First-principles data

HfN3RuTi in Imm2, at the lattice parameters of HfZrTiN3
functional: DFT-PBE
density of states within about 0.2 eV of the Fermi level: 0.308 states/eV per atom

HfSi2Ti2 in I4/mmm, +2.4% (110) biaxial strain, out-of-plane dimension fixed
functional: DFT-PBEsol
density of states within about 0.2 eV of the Fermi level: 0.714 states/eV per atom

bcc iron
functional: DFT-PBE
density of states within about 0.2 eV of the Fermi level: 0.965 states/eV per atom
mean Fermi velocity: 3.908 10⁵ m/s
spin polarisation near the Fermi level: 47.15 %
shear modulus (Hill average): 84.10 GPa
Young's modulus (Hill average): 220.4 GPa
elastic constant C11: 277.4 GPa
expt.: shear modulus = 81.6 GPa (293 K), Young's modulus = 206 GPa (commercially pure), C11 = 226 GPa (α, 298 K)

C2SiW in P3m1
functional: DFT-PBEsol
density of states within about 0.2 eV of the Fermi level: 0.406 states/eV per atom

Co5NiPd2 in P3m1
functional: DFT (LDA)
density of states within about 0.2 eV of the Fermi level: 0.976 states/eV per atom
spin polarisation near the Fermi level: -54.10 %
largest spin moment on one atom: 1.736 μB

TaNbW2C2N2 in Pmm2, +1.5% biaxial strain in the (001) plane
functional: DFT-PBEsol
density of states within about 0.2 eV of the Fermi level: 0.117 states/eV per atom
energy relative to the unstrained cell: 11.79 meV/atom
mean in-plane stress, positive in tension: 11.99 GPa

ClHV4 in P-1
functional: DFT-PBEsol
density of states within about 0.2 eV of the Fermi level: 0.726 states/eV per atom

C4NbTa2Ti in Cmmm, [100]–[001] shear strain: +2.25%
functional: DFT-r2SCAN
density of states within about 0.2 eV of the Fermi level: 0.323 states/eV per atom
energy relative to the unstrained cell: 4.590 meV/atom
shear stress: 6.014 GPa

CuSbF4 in Cmmm
functional: DFT-PBEsol
remark: doubtful
density of states within about 0.2 eV of the Fermi level: 0.372 states/eV per atom

β-tin Si in I41/amd, +2.4% uniaxial strain along [110], other dimensions held
functional: DFT-r2SCAN
density of states within about 0.2 eV of the Fermi level: 0.340 states/eV per atom
mean Fermi velocity: 13.11 10⁵ m/s
energy relative to the unstrained cell: 6.642 meV/atom
uniaxial stress, positive in tension: 5.334 GPa

NbO6Sr2V in P4/mmm
functional: LAK
density of states within about 0.2 eV of the Fermi level: 0.119 states/eV per atom
spin polarisation near the Fermi level: 99.22 %
largest spin moment on one atom: 1.718 μB

NaTl-type lithium aluminide, -2% (111) biaxial strain
functional: DFT-r2SCAN
density of states within about 0.2 eV of the Fermi level: 0.131 states/eV per atom
energy relative to the unstrained cell: 5.695 meV/atom
mean in-plane stress, positive in tension: -2.998 GPa